DFT results

gaseous IrCl(PF3)2, name: chlorobis(trifluorophosphine)iridium / binary-encounter-Bethe (BEB) theory on Hartree-Fock orbitals with an ωB97M-V threshold (remark: not checked against measurements; Hartree-Fock's electronic state may differ from DFT's) / electron-impact ionisation rate coefficient for Maxwellian electrons at kT = 2 eV: 2.9e-16 m³/s / electron-impact ionisation rate coefficient for Maxwellian electrons at kT = 3 eV: 2.4e-15 m³/s / electron-impact ionisation rate coefficient for Maxwellian electrons at kT = 5 eV: 1.7e-14 m³/s / electron-impact ionisation rate coefficient for Maxwellian electrons at kT = 10 eV: 9.6e-14 m³/s
gaseous TaO2Cl, name: chlorodioxotantalum / binary-encounter-Bethe (BEB) theory on Hartree-Fock orbitals with an ωB97M-V threshold (remark: not checked against measurements; Hartree-Fock's electronic state may differ from DFT's) / electron-impact ionisation rate coefficient for Maxwellian electrons at kT = 2 eV: 1.1e-16 m³/s / electron-impact ionisation rate coefficient for Maxwellian electrons at kT = 3 eV: 1.2e-15 m³/s / electron-impact ionisation rate coefficient for Maxwellian electrons at kT = 5 eV: 9.8e-15 m³/s / electron-impact ionisation rate coefficient for Maxwellian electrons at kT = 10 eV: 5.8e-14 m³/s
gaseous SnF4(CO), name: carbonyltetrafluorotin / binary-encounter-Bethe (BEB) theory on Hartree-Fock orbitals with an ωB97M-V threshold (remark: not checked against measurements; its ionization threshold is unsure) / electron-impact ionisation rate coefficient for Maxwellian electrons at kT = 2 eV: 1.1e-17 m³/s / electron-impact ionisation rate coefficient for Maxwellian electrons at kT = 3 eV: 2.4e-16 m³/s / electron-impact ionisation rate coefficient for Maxwellian electrons at kT = 5 eV: 3.4e-15 m³/s / electron-impact ionisation rate coefficient for Maxwellian electrons at kT = 10 eV: 3.2e-14 m³/s
gaseous NiO, name: nickel monoxide / binary-encounter-Bethe (BEB) theory on Hartree-Fock orbitals with an ωB97M-V threshold (remark: not checked against measurements; its ionization threshold is unsure; Hartree-Fock's electronic state may differ from DFT's) / electron-impact ionisation rate coefficient for Maxwellian electrons at kT = 2 eV: 1.5e-16 m³/s / electron-impact ionisation rate coefficient for Maxwellian electrons at kT = 3 eV: 1e-15 m³/s / electron-impact ionisation rate coefficient for Maxwellian electrons at kT = 5 eV: 5.7e-15 m³/s / electron-impact ionisation rate coefficient for Maxwellian electrons at kT = 10 eV: 2.7e-14 m³/s
gaseous IrCp(CO)(NCMe), name: (acetonitrile)(carbonyl)(cyclopentadienyl)iridium / binary-encounter-Bethe (BEB) theory on Hartree-Fock orbitals with an ωB97M-V threshold (remark: not checked against measurements; Hartree-Fock's electronic state may differ from DFT's) / electron-impact ionisation rate coefficient for Maxwellian electrons at kT = 2 eV: 2.1e-15 m³/s / electron-impact ionisation rate coefficient for Maxwellian electrons at kT = 3 eV: 1e-14 m³/s / electron-impact ionisation rate coefficient for Maxwellian electrons at kT = 5 eV: 4.7e-14 m³/s / electron-impact ionisation rate coefficient for Maxwellian electrons at kT = 10 eV: 2e-13 m³/s
gaseous TiCl3(OPh), name: trichloro(phenoxo)titanium / binary-encounter-Bethe (BEB) theory on Hartree-Fock orbitals with an ωB97M-V threshold (remark: not checked against measurements; Hartree-Fock's electronic state may differ from DFT's) / electron-impact ionisation rate coefficient for Maxwellian electrons at kT = 2 eV: 5.2e-16 m³/s / electron-impact ionisation rate coefficient for Maxwellian electrons at kT = 3 eV: 4.3e-15 m³/s / electron-impact ionisation rate coefficient for Maxwellian electrons at kT = 5 eV: 2.9e-14 m³/s / electron-impact ionisation rate coefficient for Maxwellian electrons at kT = 10 eV: 1.6e-13 m³/s
gaseous (COF)2, name: oxalyl fluoride / binary-encounter-Bethe (BEB) theory on Hartree-Fock orbitals with an ωB97M-V threshold (remark: not checked against measurements) / electron-impact ionisation rate coefficient for Maxwellian electrons at kT = 2 eV: 2e-17 m³/s / electron-impact ionisation rate coefficient for Maxwellian electrons at kT = 3 eV: 2.8e-16 m³/s / electron-impact ionisation rate coefficient for Maxwellian electrons at kT = 5 eV: 3.1e-15 m³/s / electron-impact ionisation rate coefficient for Maxwellian electrons at kT = 10 eV: 2.6e-14 m³/s
gaseous In(NH2), name: amidoindium / binary-encounter-Bethe (BEB) theory on Hartree-Fock orbitals with an ωB97M-V threshold (remark: not checked against measurements) / electron-impact ionisation rate coefficient for Maxwellian electrons at kT = 2 eV: 4.9e-16 m³/s / electron-impact ionisation rate coefficient for Maxwellian electrons at kT = 3 eV: 2.9e-15 m³/s / electron-impact ionisation rate coefficient for Maxwellian electrons at kT = 5 eV: 1.4e-14 m³/s / electron-impact ionisation rate coefficient for Maxwellian electrons at kT = 10 eV: 5.9e-14 m³/s
gaseous GaI2, name: gallium diiodide / binary-encounter-Bethe (BEB) theory on Hartree-Fock orbitals with an ωB97M-V threshold (remark: not checked against measurements) / electron-impact ionisation rate coefficient for Maxwellian electrons at kT = 2 eV: 7.9e-16 m³/s / electron-impact ionisation rate coefficient for Maxwellian electrons at kT = 3 eV: 5.4e-15 m³/s / electron-impact ionisation rate coefficient for Maxwellian electrons at kT = 5 eV: 2.9e-14 m³/s / electron-impact ionisation rate coefficient for Maxwellian electrons at kT = 10 eV: 1.2e-13 m³/s
gaseous GaMe3(CO), name: carbonyltrimethylgallium / binary-encounter-Bethe (BEB) theory on Hartree-Fock orbitals with an ωB97M-V threshold (remark: not checked against measurements) / electron-impact ionisation rate coefficient for Maxwellian electrons at kT = 2 eV: 3.9e-16 m³/s / electron-impact ionisation rate coefficient for Maxwellian electrons at kT = 3 eV: 3e-15 m³/s / electron-impact ionisation rate coefficient for Maxwellian electrons at kT = 5 eV: 1.9e-14 m³/s / electron-impact ionisation rate coefficient for Maxwellian electrons at kT = 10 eV: 9.9e-14 m³/s
gaseous PO2Cl, name: chlorodioxophosphorus / binary-encounter-Bethe (BEB) theory on Hartree-Fock orbitals with an ωB97M-V threshold (remark: not checked against measurements) / electron-impact ionisation rate coefficient for Maxwellian electrons at kT = 2 eV: 4e-17 m³/s / electron-impact ionisation rate coefficient for Maxwellian electrons at kT = 3 eV: 5.5e-16 m³/s / electron-impact ionisation rate coefficient for Maxwellian electrons at kT = 5 eV: 5.4e-15 m³/s / electron-impact ionisation rate coefficient for Maxwellian electrons at kT = 10 eV: 3.8e-14 m³/s
gaseous RhMeCl, name: chloro(methyl)rhodium / binary-encounter-Bethe (BEB) theory on Hartree-Fock orbitals with an ωB97M-V threshold (remark: not checked against measurements; Hartree-Fock's electronic state may differ from DFT's) / electron-impact ionisation rate coefficient for Maxwellian electrons at kT = 2 eV: 4.1e-16 m³/s / electron-impact ionisation rate coefficient for Maxwellian electrons at kT = 3 eV: 3e-15 m³/s / electron-impact ionisation rate coefficient for Maxwellian electrons at kT = 5 eV: 1.8e-14 m³/s / electron-impact ionisation rate coefficient for Maxwellian electrons at kT = 10 eV: 8.8e-14 m³/s